## (11$\bar{2}$0)-oriented In$_{3}$P$_{2}$As surface [No. 156], 10.5 Å film
DFT-PBEsol results
valence band maximum below the vacuum level: 5.07 eV

## potassium fluoride, film with its surfaces parallel to the (001) planes, about 14 Å thick, with Rb for the outermost K
DFT (r2SCAN) results
valence band maximum below the vacuum level: 5.75 eV